First-principles data

Crystal, Case, Theory, Remark, "Core-level Ge 3d5/2 binding energy (from the vacuum level of the adsorbate-free surface, calibrated to one measured line) [eV]", Core-level Ge 3d5/2 binding-energy shift (relative to the substrate's own line) [eV]
(100)-oriented Si0.5Ge0.5 in the 2×1 dimer reconstruction with one chemisorbed H at every dimer atom, "surface Ge atom (bonded to H and 2 Ge, and to Cl of the adsorbate; level with the adsorbate-free surface's top heavy atom) beside reacted SOCl2 (split into ClOS (on Si) and Cl (on Ge)), surface concentration Γ = 0.82 nm⁻²", HSE06 ΔSCF on r2SCAN+rVV10 geometries, "its lab check passed, but had no case like this; one random arrangement of the alloy; a 3p hole stands in for the 3d one; other products may be lower", 34.58, 0.90
bare Ge(100) in the p(2×2) buckled-dimer reconstruction, "surface Ge atom (bonded to 3 Ge, and to Si of the adsorbate; 0.4 Å below the adsorbate-free surface's top heavy atom) beside reacted SiH2Cl2 (split into ClH2Si (on Ge) and Cl (on Ge)), surface concentration Γ = 0.78 nm⁻²", PBEsol ΔSCF on r2SCAN+rVV10 geometries, "its lab check passed, but had no case like this; a 3p hole stands in for the 3d one; other products may be lower", 33.88, 0.06